Simulation summary

- Hg3Se2Te (Pmm2): Stillinger-Weber (force field) polycrystalline shear modulus in the Voigt-Reuss-Hill approximation 16.85 GPa, isotropic Young's modulus in the Voigt–Reuss–Hill (VRH) scheme 45.25 GPa, Voigt-Reuss-Hill Poisson ratio ν_VRH 0.343, longitudinal acoustic velocity (polycrystalline average) 2.929 km/s, speed of sound (shear waves, polycrystal) 1.433 km/s, θD^el 154.3 K
- Sr₂LuWO₆ (strontium lutetium tungsten oxide) (C2/m): PET-OMAD-S (machine-learned potential) mean atomic volume 14 Å^3/atom